* monoclinic ZrO2 [P21/c], Ca on Zr's site, charge -1, spin 1/2, about C1 symmetry, nucleus: Zr with 7 O at 2.05 to 2.26 Å, 4.77 Å from the atom with the most spin: PBEsol on HSE06 geometries (remark: this charge is never the stable one; the isotropic part is numerically unsure by about 3 MHz; the isotropic part lacks core polarization) isotropic component of the ⁹¹Zr hyperfine tensor -0.43 MHz
* ZrHfO₄ [Pc], Al–W complex (Al(Zr)–W(Hf)), polar orthorhombic phase, Hf and Zr in alternate (001) planes, charge -3, spin 1, about C1 symmetry, nucleus: Zr with 7 O at 2.04 to 2.29 Å, 3.44 Å from the atom with the most spin: DD-PBE0 on HSE06 geometries (remark: hardly checked against measurements for such a metal; the isotropic part is numerically unsure by about 3 MHz; the isotropic part lacks core polarization) isotropic component of the ⁹¹Zr hyperfine tensor -7.43 MHz
* ZrSiO4 [I41/amd], N on O's site next to N on O's site, charge -1, spin 1/2, about C1 symmetry, nucleus: Zr with 2 N at 2.04 to 2.26 Å and 6 O at 2.17 to 2.38 Å, 2.26 Å from the atom with the most spin: r2SCAN on HSE06 geometries (remark: this charge is never the stable one; the isotropic part is numerically unsure by about 3 MHz; the isotropic part lacks core polarization; in a test radical the isotropic part was over 25% off the all-electron value) isotropic component of the ⁹¹Zr hyperfine tensor 9.45 MHz